With LAK on r2SCAN geometries, we obtain for a Ga atom (bonded to 4 O; 3.88 Å from the defect) at an O vacancy holding one H (charge +1; as H on metal; the missing O was bonded to 2 In and 1 Ga; nearest metals Ga at 1.7 Å, In at 2.0 Å, In at 2.4 Å, Ga at 3.3 Å and Zn at 3.8 Å) in a-InGaZnO4 at a low density of 4.75 g/cm³ (remark: such values missed their lab check; a learned potential made the glass) a quadrupole coupling C_Q of ⁷¹Ga of 22.1 MHz.